{"formula": "triclinic TiGe3As4O2", "sg": "P1, No. 1", "xc": "GGA-PBE", "mean distance from Ti to its nearest neighbour [Å]": 1.758}